Computed values

compound	space group	case	theory	remark	theoretical band gap [eV]
cubic BaSiF6 (barium hexafluorosilicate)	Fm-3m, no. 225	(001) slab, 12.8 Å thick layer	optB88-vdW	-	6.23
monoclinic Y6C2N	C2/m, no. 12	-	sX-LDA	-	0.00
Pd6SnTe2	I4mm	(100) surface, 4.0 Å film	PBEsol	-	0.00
trigonal Cs2LiIrBr6	P-3m1, no. 164	(11-20) slab, 11.2 Å thick layer	PBEsol	-	1.36
hexagonal Sc6WSb2	P-62m, no. 189	(10-10) slab, 6.5 Å thick layer	mBEEF	-	0.00
monoclinic B4PAs2Sb	Cm, no. 8	-	EV93	-	0.98
orthorhombic MgH2OCl2	Pnma, no. 62	(100) slab, 13.2 Å thick layer	TASK	-	7.37
orthorhombic CoPt5	Cmmm, no. 65	(010) slab, 5.8 Å thick layer	PBEsol	-	0.00
TiNiGe	-	(110)-oriented slab, ca. 8 Å thick, in the ordered crystal's own setting, outermost Ge sites occupied by Si	PBEsol	doubtful: the gap is so narrow that the bands may be crossed or inverted	0.05
monoclinic KHO	P21/c, no. 14	(010) slab, 5.9 Å thick layer	HSEsol	-	4.26
tetragonal RuNi8	I4/mmm, no. 139	(100) slab, 11.2 Å thick layer	HSE06	-	0.00
Rh2NiGe	Fm-3m	(110) surface, 4.2 Å film	SOGGA	-	0.00